Calculated properties

| compound | case | method | remark | result |
|---|---|---|---|---|
| pristine am-Al₂O₃ surface | surface Al atom (bonded to 3 O, and to Cl of the adsorbate; 0.1 Å below the adsorbate-free surface's top heavy atom) beside reacted BCl3 (split into BCl2 (on Al and O) and Cl (on Al)), adsorption density 0.90 nm⁻² | PBEsol ΔSCF on r2SCAN+rVV10 geometries | its lab check passed, but had no case like this; one small patch, and a learned potential made the glass; other products may be lower | ΔEB(Al 2p3/2) relative to the substrate line 0.67 eV |
| amorphous HfO₂ bearing 6.7 fluorine atoms per square nanometer | Al atom (bonded to 3 C, and to O of the surface) of intact adsorbed AlMe3, adsorption density 0.84 nm⁻² | PBEsol ΔSCF on r2SCAN+rVV10 geometries | not checked against measurements; one small patch, and a learned potential made the glass; the surface is metastable, as it has a lower form | binding-energy shift ΔEB of the Al 2p3/2 level relative to Al with 3 C neighbors in gaseous Me3Al -1.16 eV |
| clean AlN(101̄0) | surface Al atom (bonded to 3 N, and to N of the adsorbate; level with the adsorbate-free surface's top heavy atom; one of 2 alike) beside adsorbed HfCp(NMe2)3 (with a ligand detached from its metal), adsorption density 0.59 nm⁻² | r2SCAN ΔSCF on r2SCAN+rVV10 geometries | its lab check passed, but had no case like this; partly dissociated, with a bond stretched by over 18%; at best metastable, as a reacted form is lower | ΔEB(Al 2p3/2) relative to the substrate line 0.53 eV; initial-state contribution to the substrate-referenced aluminum 2p3/2 binding-energy shift 0.50 eV; screening component of the substrate-referenced aluminum 2p3/2 binding-energy shift 0.03 eV |
| Br–Si(100)(2×1) with one Si–Br bond per dimer atom | Al atom (in C2H6Al; bonded to 2 C, and to Br of the surface) of reacted AlMe3 (split into C2H6AlBr (with Br from the slab, with no bond to the surface) and CH3 (on Si)), adsorption density 0.85 nm⁻² | PBEsol ΔSCF on r2SCAN+rVV10 geometries | not checked against measurements; other products may be lower | binding-energy shift ΔEB of the Al 2p3/2 level relative to Al with 3 C neighbors in gaseous Me3Al -0.29 eV |